| compound | symmetry | system | functional | volume per atom [Å3/atom] |
|---|---|---|---|---|
| YAgO2 | R-3m | - | r2SCAN meta-GGA | 14 |
| Zr₃NS₄ | R-3m | - | r2SCAN meta-GGA | 20 |
| MgSe | Cmmm | - | r2SCAN meta-GGA | 22 |
| SnNi₄Ho | F-43m | - | r2SCAN meta-GGA | 14 |
| BiAg₂Y₅ | I4/mcm | - | GGA-PBEsol | 26 |
| Sr₂BeSO₆H₂F₂ | C2 | - | HSEsol | 12 |
| Nb₉NaC₆S₆ | P31m | - | r2SCAN meta-GGA | 16 |
| HfCdBa₂O₅ | Pmma | - | r2SCAN meta-GGA | 17 |
| Al₄SmC₃N | Cm | - | r2SCAN meta-GGA | 12 |
| V₁₅MgLi₁₂Na₃SiO₄₈ | P1 | no spin | r2SCAN meta-GGA | 12 |
| Ta2Ir8Si | P4/mmm | - | r2SCAN meta-GGA | 15 |
| AlNaGeSe₄ | I-4 | - | r²SCAN+rVV10 | 27 |
| BiCa₄O₆ | R3 | - | r²SCAN+rVV10 | 15 |
| SiTe₂ | Ibam | - | r2SCAN meta-GGA | 38 |
| Sn₈NaK₇O₁₂ | R3 | - | HSE06 hybrid DFT | 21 |
| Pd₃Os₄Ti₂Hf₄ | I4/mmm | - | r2SCAN meta-GGA | 16 |